First-principles data

Formula; Case; Functional; Remark; Minimum Si–Ni bond length [Å]; Largest bond length d(Si–Ni) [Å]; d(Si–Si) [Å]; Si–P bond length to the adsorbate [Å]
clean NiSi(010) slab (Miller indices referred to the Pnma cell with b shortest); "surface Si atom (bonded to 4 Ni and Si, and to P of the adsorbate; 0.1 Å above the adsorbate-free surface's top heavy atom; one of 2 alike) beside reacted PH3 (split into PH2 (on Si) and H (on Si)), coverage 0.89 per nm²"; r2SCAN+rVV10; "the thin slab distorts; the surface is metastable, as it has a lower form; other products may be lower"; 2.26; 2.45; 2.45; 2.34